{"formula": "Ta", "sg": "P42/mnm", "case": "interstitial He, most stable site, He taken from He gas", "xc": "PBEsol on rescaled r²SCAN geometries", "remark": "not checked against measurements", "solution energy (without zero-point energy) [eV]": 3.01, "solution energy (with zero-point energy from r2SCAN) [eV]": 3.08}
{"formula": "hexagonal AlV2C", "sg": "P63/mmc", "case": "Au substitutional on C", "xc": "optB86b-vdW on r²SCAN geometries", "remark": "not checked against measurements", "solution energy (against bulk Au and diamond) [eV]": 7.03}
{"formula": "ZrSi2", "sg": "Cmcm", "case": "Ni on Zr's site, rich limits set by the pure elements or spontaneous vacancies, ignoring other compounds", "xc": "r2SCAN meta-GGA", "remark": "not checked against measurements", "solution energy (Zr-rich, Ni from bulk Ni) [eV]": 2.48, "solution energy (Si-rich, Ni from bulk Ni) [eV]": 0.89}
{"formula": "an extra Hf atom in amorphous InGaZnO4", "case": "charge +4, Fermi level at mid-gap, mean over cells' lowest sites", "xc": "r2SCAN meta-GGA", "remark": "not checked against measurements; a learned potential made the glass", "solution energy (against bulk Hf) [eV]": -8.54, "solution energy (against a free Hf atom) [eV]": -14.90}
{"formula": "an extra La atom in amorphous Si4O5N2", "case": "charge 0, mean over cells' lowest sites", "xc": "r2SCAN meta-GGA", "remark": "not checked against measurements; a learned potential made the glass", "solution energy (against bulk La) [eV]": -1.66, "solution energy (against a free La atom) [eV]": -5.59}
{"formula": "Mo2C", "sg": "Pbcn", "case": "S trapped at a vacancy of C, S next to 6 Mo, including the vacancy's formation, S taken from H2S with release of H2, removed C referred to the pure element", "xc": "PBEsol on rescaled r²SCAN geometries", "remark": "not checked against measurements", "solution energy (without zero-point energy) [eV]": 1.99, "solution energy (with zero-point energy from r2SCAN) [eV]": 1.93}
{"formula": "hexagonal Ta5N6", "sg": "P63/mcm", "case": "Ge at an interstitial site", "xc": "PBEsol on r²SCAN geometries", "remark": "not checked against measurements", "solution energy (against bulk Ge) [eV]": 4.23}
{"formula": "cubic AlNi", "sg": "Pm-3m", "case": "Os substitutional on Ni", "xc": "PBEsol on r²SCAN geometries", "remark": "not checked against measurements", "solution energy (against bulk Os and bulk Ni) [eV]": 0.71}
{"formula": "trigonal W2C", "sg": "P-31m", "case": "O bound to the C vacancy, the lowest of the inequivalent C sites, O next to 4 W and 2 C, including the vacancy's formation, O taken from H2O with release of H2, removed C referred to the pure element", "xc": "RPBE on rescaled r²SCAN geometries", "remark": "not checked against measurements", "solution energy (without zero-point energy) [eV]": 1.89, "solution energy (with zero-point energy from r2SCAN) [eV]": 1.72}
{"formula": "Bi interstitial in a-La2O3", "case": "charge +1, Fermi level at mid-gap, mean over cells' lowest sites", "xc": "PBEsol on r²SCAN geometries", "remark": "not checked against measurements; a learned potential made the glass; the glass settled further in some cells; this method may prefer other sites", "solution energy (against bulk Bi) [eV]": -0.16, "solution energy (against a free Bi atom) [eV]": -3.06}
{"formula": "normal-density SiO2 continuous random network generated by bond switching", "case": "one Cl2 molecule, at one cell's lowest site, centred 3.1 Å from the nearest atom of the undisturbed glass, closest contact Cl to O 3.15 Å", "xc": "r²SCAN on r²SCAN+rVV10 geometries", "remark": "not checked against measurements; the glass is a bond-switching model", "solution energy (from the free gas, negative if bound) [eV]": -0.08}
{"formula": "hexagonal AlTi2N", "sg": "P63/mmc", "case": "Pd substitutional on N", "xc": "RPBE on r²SCAN geometries", "remark": "not checked against measurements", "solution energy (against bulk Pd and N2) [eV]": 7.00}
{"formula": "cubic RuSi", "sg": "Pm-3m", "case": "Sc substitutional on Si", "xc": "PBEsol on r²SCAN geometries", "remark": "not checked against measurements", "solution energy (against bulk Sc and bulk Si) [eV]": -0.70}
{"formula": "trigonal V2N", "sg": "P-31m", "case": "In substitutional on vanadium, rich limits set by the pure elements or spontaneous vacancies, ignoring other compounds", "xc": "r2SCAN meta-GGA", "remark": "not checked against measurements", "solution energy (V-rich, In from bulk In) [eV]": 4.21, "solution energy (N-rich, In from bulk In) [eV]": 2.57}
{"formula": "HfN", "sg": "Fm-3m", "case": "interstitial Fe", "xc": "RPBE on r²SCAN geometries", "remark": "not checked against measurements; it pushes an atom of N off its site", "solution energy (against bulk Fe) [eV]": 6.85}
{"formula": "interstitial Au atom in amorphous hydrogenated silicon nitride, a-SiN:H, containing 20 at.% H", "case": "charge +2, Fermi level at mid-gap, mean over cells' lowest sites", "xc": "r²SCAN+rVV10 on r²SCAN geometries", "remark": "not checked against measurements; the glass is a bond-switching model; an electronic state is unsure; charge or spin leaves the guest in some cells; the guest binds to a flaw of the glass in some cells", "solution energy (against bulk Au) [eV]": 3.94, "solution energy (against a free Au atom) [eV]": 0.12}
{"formula": "cubic TiN", "sg": "Fm-3m", "case": "Cr substitutional on Ti", "xc": "r2SCAN meta-GGA", "remark": "not checked against measurements", "solution energy (against bulk Cr and bulk Ti) [eV]": 2.47}
{"formula": "In interstitial in a-Hf41Si11N48", "case": "relaxed from the largest voids, mean over sites", "xc": "RPBE on r²SCAN geometries", "remark": "not checked against measurements; a learned potential made the glass", "solution energy (against bulk In) [eV]": 1.62}
{"formula": "hexagonal HfB2", "sg": "P6/mmm", "case": "O bound to the Hf vacancy, O next to 1 B, including the vacancy's formation, O taken from O2 gas, removed Hf referred to the pure element", "xc": "r²SCAN+rVV10 on rescaled r²SCAN geometries", "remark": "not checked against measurements", "solution energy (without zero-point energy) [eV]": 4.86, "solution energy (with zero-point energy from r2SCAN) [eV]": 4.90}
{"formula": "cubic TaC", "sg": "Fm-3m", "case": "S bound to the Ta vacancy, S next to 5 Ta and 6 C, host C displaced off the lattice sites, including the vacancy's formation, S taken from S2 gas, removed Ta referred to the pure element", "xc": "r²SCAN+rVV10 on rescaled r²SCAN geometries", "remark": "not checked against measurements", "solution energy (without zero-point energy) [eV]": 5.53, "solution energy (with zero-point energy from r2SCAN) [eV]": 5.57}
{"formula": "trigonal Ta2N", "sg": "P-31m", "case": "Rh substitutional on Ta, rich limits set by the pure elements or spontaneous vacancies, ignoring other compounds", "xc": "r2SCAN meta-GGA", "remark": "not checked against measurements", "solution energy (Ta-rich, Rh from bulk Rh) [eV]": 2.15, "solution energy (N-rich, Rh from bulk Rh) [eV]": 0.61}
{"formula": "cubic W", "sg": "Pm-3n", "case": "Zn on a lattice site, the lowest of the inequivalent sites", "xc": "PBEsol on r²SCAN geometries", "remark": "not checked against measurements", "solution energy (against bulk Zn) [eV]": 0.98}
{"formula": "cubic NbC", "sg": "Fm-3m", "case": "Na substitutional on Nb, rich limits set by the pure elements or spontaneous vacancies, ignoring other compounds", "xc": "r2SCAN meta-GGA", "remark": "not checked against measurements", "solution energy (Nb-rich, Na from bulk Na) [eV]": 2.17, "solution energy (C-rich, Na from bulk Na) [eV]": 2.11}
{"formula": "tetragonal Al3Ru2", "sg": "I4/mmm", "case": "Ca substitutional on Ru, rich limits set by the pure elements or spontaneous vacancies, ignoring other compounds", "xc": "r2SCAN meta-GGA", "remark": "not checked against measurements", "solution energy (Ru-rich, Ca from bulk Ca) [eV]": 3.76, "solution energy (Al-rich, Ca from bulk Ca) [eV]": 1.84}
{"formula": "orthorhombic RhSi", "sg": "Pnma", "case": "P at an interstitial site, most stable site, P takes a site of Si and pushes that atom out, P next to 6 Rh and 2 Si, host Si displaced off the lattice sites, P taken from PH3 with release of H2", "xc": "r2SCAN meta-GGA", "remark": "not checked against measurements; the lowest interstitial has a host atom off its site, which may take a high barrier to reach; in the undisturbed crystal it would dissolve less, bind to vacancies more strongly and perhaps move faster", "solution energy (without zero-point energy) [eV]": 2.52, "solution energy (with zero-point energy) [eV]": 2.34}
{"formula": "hexagonal TaN", "sg": "P-62m", "case": "I bound to the N vacancy, I next to 5 Ta and 6 N, including the vacancy's formation, I taken from I2 gas, removed N referred to the pure element", "xc": "r²SCAN+rVV10 on rescaled r²SCAN geometries", "remark": "not checked against measurements; the small cell strains the trapped impurity, raising its energy", "solution energy (without zero-point energy) [eV]": 12.95, "solution energy (with zero-point energy from r2SCAN) [eV]": 12.99}
{"formula": "NiSi2", "sg": "Fm-3m", "case": "interstitial Al", "xc": "r2SCAN meta-GGA", "remark": "not checked against measurements; it pushes an atom of Si off its site", "solution energy (against bulk Al) [eV]": 3.67}
{"formula": "AuAl2", "sg": "Fm-3m", "case": "La on Al's site, rich limits set by the pure elements or spontaneous vacancies, ignoring other compounds", "xc": "PBEsol on r²SCAN geometries", "remark": "not checked against measurements", "solution energy (Au-rich, La from bulk La) [eV]": 1.10, "solution energy (Al-rich, La from bulk La) [eV]": 1.78}
{"formula": "W interstitial in a-HfO2", "case": "charge 0, mean over cells' lowest sites", "xc": "DD-PBE0 on r²SCAN geometries", "remark": "not checked against measurements; a learned potential made the glass; the glass settled further in some cells", "solution energy (against a free W atom) [eV]": -3.14}
{"formula": "Ni interstitial in a-Ta3N5", "case": "charge +3, Fermi level at mid-gap, mean over cells' lowest sites", "xc": "r²SCAN+rVV10 on r²SCAN geometries", "remark": "not checked against measurements; a learned potential made the glass", "solution energy (against bulk Ni) [eV]": -0.43, "solution energy (against a free Ni atom) [eV]": -5.28}
{"formula": "cubic AlSc", "sg": "Pm-3m", "case": "Au substitutional on Sc, rich limits set by the pure elements or spontaneous vacancies, ignoring other compounds", "xc": "RPBE on r²SCAN geometries", "remark": "not checked against measurements", "solution energy (Sc-rich, Au from bulk Au) [eV]": 0.24, "solution energy (Al-rich, Au from bulk Au) [eV]": -0.63}
{"formula": "Ta2C", "sg": "P-3m1", "case": "Ge on Ta's site", "xc": "PBEsol on r²SCAN geometries", "remark": "not checked against measurements", "solution energy (against bulk Ge and bulk Ta) [eV]": 3.18}